Simulation summary

Mg2C3 in Pnnm, Ag substituting for Mg, 1 in 16; optB88-vdW (remark: doubtful: the moment doesn't fit the electron count, so bands are partly filled on this k-mesh); net spin moment of the cell: 0.744 μB; largest spin moment on one atom: 0.064 μB